- β-trisilicon tetranitride, Pt replacing Si (PtSi), charge -3, spin 1/2, about C1 symmetry, nucleus: N with 3 Si at 1.72 to 1.77 Å, 3.13 Å from the atom with the most spin: DFT-HSE06 p contribution to the site's PAW-sphere spin magnetisation 0.018 electrons
- α-quartz silicon(IV) oxide [P3₂21], F replacing O paired with a Si-site vacancy (FO–VSi), charge 0, spin 1/2, about C1 symmetry, nucleus: O with 2 Si at 1.61 to 1.62 Å, 2.52 Å from the atom with the most spin: DFT-HSE06 p contribution to the site's PAW-sphere spin magnetisation 0.048 electrons
- monoclinic HfO2 [P21/c], C on O's site, charge +3, spin 1/2, on the O site with 3 Hf at a mean 2.08 Å, about C1 symmetry, nucleus: O with 1 C at 1.40 Å and 3 Hf at 2.19 to 2.60 Å, 1.4 Å from the atom with the most spin: DFT-HSE06 p contribution to the site's PAW-sphere spin magnetisation 0.061 electrons
- hafnium zirconate [Pc], La replacing Hf (LaHf), polar orthorhombic phase, Hf and Zr in alternate (001) planes, charge +2, spin 3/2, about C1 symmetry, nucleus: O with 1 O at 2.08 Å, 1 Hf at 2.11 Å, 1 Zr at 2.11 Å and 1 La at 2.32 Å, 5.2 Å from the atom with the most spin: DFT-HSE06 (remark: a lower, rearranged state exists; the defect's images may have set the spin's place) p contribution to the site's PAW-sphere spin magnetisation 0.457 electrons
- θ-aluminum(III) oxide [C2/m], aluminum–oxygen divacancy (VAl–VO), charge 0, spin 1/2, on the Al site with 4 O at a mean 1.77 Å and the O site with 3 Al at a mean 1.83 Å, about Cs symmetry, nucleus: O with 4 Al at 1.81 to 2.03 Å, 2.61 Å from the atom with the most spin, mean of 2 alike: DFT-HSE06 p contribution to the site's PAW-sphere spin magnetisation 0.025 electrons
- monoclinic zirconium(IV) oxide [P2₁/c], Ti replacing Zr (TiZr), charge +1, spin 1/2, about C1 symmetry, nucleus: O with 1 Ti at 2.07 Å and 2 Zr at 2.26 to 2.30 Å, with the most spin: DFT-HSE06 (remark: a lower, rearranged state exists) p contribution to the site's PAW-sphere spin magnetisation 0.676 electrons
- zinc monoxide, As replacing Zn (AsZn), charge +2, spin 1/2, about C3v symmetry, nucleus: O with 1 As at 1.86 Å and 3 Zn at 2.09 to 2.14 Å, 1.86 Å from the atom with the most spin, mean of 3 alike: DFT-HSE06 (remark: this charge is never the stable one) p contribution to the site's PAW-sphere spin magnetisation 0.132 electrons
- anatase (titanium(IV) oxide), Cu replacing Ti (CuTi), charge -2, spin 1/2, about C2v symmetry, nucleus: O with 2 Ti at 1.83 to 1.84 Å and 1 Cu at 2.24 Å, 2.24 Å from the atom with the most spin: DFT-HSE06 p contribution to the site's PAW-sphere spin magnetisation 0.010 electrons
- alpha-quartz germanium(IV) oxide, oxygen divacancy (VO–VO), charge -1, spin 1/2, about C2 symmetry, nucleus: O with 2 Ge at 1.72 to 1.81 Å, 4.15 Å from the atom with the most spin, mean of 2 alike: DFT-HSE06 p contribution to the site's PAW-sphere spin magnetisation 0.040 electrons
- beta-gallium sesquioxide [C2/m], Zn replacing Ga (ZnGa), charge 0, spin 1/2, on the Ga site with 4 O at a mean 1.84 Å, about Cs symmetry, nucleus: O with 3 Ga at 1.84 to 1.92 Å, 2.78 Å from the atom with the most spin, mean of 2 alike: DFT-HSE06 p contribution to the site's PAW-sphere spin magnetisation 0.018 electrons
- aluminium nitride, native Al interstitial (Alᵢ), charge 0, spin 1/2, about Cs symmetry, nucleus: N with 5 Al at 1.85 to 2.11 Å, 3.26 Å from the atom with the most spin: DFT-HSE06 p contribution to the site's PAW-sphere spin magnetisation 0.033 electrons
- MgO [Fm-3m], vacancy of Mg, charge +1, spin 3/2, about C2v symmetry, nucleus: O with 6 Mg at 2.07 to 2.14 Å, 2.94 Å from the atom with the most spin, mean of 8 alike: DFT-HSE06 (remark: HSE06, which gave the structure, may spread the hole too far) p contribution to the site's PAW-sphere spin magnetisation 0.026 electrons
- bixbyite In2O3 [Ia-3], S on O's site, charge +3, spin 1/2, about C1 symmetry, nucleus: O with 4 In at 2.07 to 2.31 Å, 3.26 Å from the atom with the most spin: DFT-HSE06 (remark: this charge is never the stable one) p contribution to the site's PAW-sphere spin magnetisation 0.051 electrons
- gallium mononitride, N antisite on the Ga site (NGa), charge -1, spin 1/2, about Cs symmetry, nucleus: N with 3 Ga at 1.85 to 1.86 Å, 2.65 Å from the atom with the most spin: DFT-HSE06 p contribution to the site's PAW-sphere spin magnetisation 0.036 electrons
- indium gallium zinc oxide [P2/m], Ag replacing Ga (AgGa), Ga and Zn ordered in rows, charge -1, spin 1/2, about Cs symmetry, nucleus: O with 1 Ag at 2.09 Å and 3 In at 2.16 to 2.19 Å, 2.09 Å from the atom with the most spin: DFT-HSE06 p contribution to the site's PAW-sphere spin magnetisation 0.101 electrons
- disilicon dinitride oxide [Cmc2₁], N antisite on the O site paired with an O-site vacancy (NO–VO), charge 0, spin 1/2, about Cs symmetry, nucleus: N with 3 Si at 1.72 to 1.73 Å, 2.74 Å from the atom with the most spin, mean of 2 alike: DFT-HSE06 p contribution to the site's PAW-sphere spin magnetisation 0.021 electrons
- hafnon (hafnium(IV) silicate), Si antisite on the Hf site (SiHf), charge +1, spin 1/2, about C1 symmetry, nucleus: O with 2 Si at 1.69 to 1.79 Å and 1 Hf at 2.52 Å, 2.64 Å from the atom with the most spin: DFT-HSE06 (remark: a lower, rearranged state exists) p contribution to the site's PAW-sphere spin magnetisation 0.022 electrons
- rutile SnO2 [P42/mnm], Mg on Sn's site, charge 0, spin 1, about C2v symmetry, nucleus: O with 2 Sn at 2.03 Å and 1 Mg at 2.07 Å, 2.89 Å from the atom with the most spin, mean of 2 alike: DFT-HSE06 p contribution to the site's PAW-sphere spin magnetisation 0.036 electrons